Relaxed structures from a DFT study of the gas-phase protolysis SiCl3OH + H2O → SiCl2(OH)2 + HCl

They can include metastable forms and fragments. Learned potentials proposed many of the starting structures.

The reactants' complex (3 Cl, 3 H, 2 O and 1 Si atoms, singlet), relaxed in ωB97X-D3(BJ):
9
pbc="F F F"
O -0.907 -0.374 1.01
H -1.266 -0.22 0.112
Si 0.681 -0.15 1.109
Cl 1.69 -1.393 -0.154
Cl 1.274 -0.503 3.002
Cl 1.199 1.75 0.582
O -1.217 0.201 -1.688
H -0.614 -0.394 -2.154
H -0.841 1.082 -1.819
